DFT results

At the r2SCAN level, PtFr2F6 [P-3m1] shows an effective hole mass parallel to the ab plane of 27 m₀ and a c-axis hole mass m_h,c of 14 m₀.

At the r2SCAN level, Co5LaSi3 [Cmcm] shows a La 5d partial density of states at the Fermi level per eV per La atom of 0.36, a La 4f partial density of states at the Fermi level per eV per La atom of 0.048, a Co 3d partial density of states at the Fermi level per eV per Co atom of 0.49 and a Si 3p partial density of states at the Fermi level per eV per Si atom of 0.14.

At the r2SCAN level, AlTi4Ge6Si [I-4m2] shows a B_0 of 122 GPa.

At the r2SCAN level, CaPuP2O8 [C2/m] shows a distance to the convex hull of 67 meV per atom, a cohesive energy of 5.86 eV per atom and a D_calc of 4.88 g/cm^3.

According to r2SCAN, ScPdPtAu [I-4m2] has a mean imaginary part of the interband dielectric function from 800 to 2500 nm of 14.

According to r²SCAN+rVV10, SbS2 [C2/m] has a conduction-band effective mass of 0.38 m₀.

According to r2SCAN, La2BaO4 [Fd-3m] has an average partial charge on barium by Bader partitioning of 1.54 e, an average partial charge on lanthanum by Bader partitioning of 2.08 e and an average partial charge on oxygen by Bader partitioning of -1.42 e.

According to r²SCAN+U, Hg3NpSe2Cl6 [C2/m] has a ΔH_f of -1.17 eV per atom.